DFT results

According to r2SCAN+rVV10, the etch step *AlF + *O + HF(g) + HF(g) → *AlF-F + *O-H + HF(g) (HF splitting its H-F bond over AlF and O, with a second HF as the proton's relay) on amorphous Al2O3 surface with 7.2 fluorine atoms per square nanometer (site of one Al bound at the start to F at 1.78 Å plus O at 1.80, 1.88, 1.88 and 1.88 Å, in a 1.11 nm² cell) (remark: one patch of a glass that a learned potential made; one site of one small amorphous model; the surface is metastable, as it has a lower form) has a length of the new Al-F bond in the product of 1.66 Å and a length of the new O-H bond in the product of 0.97 Å.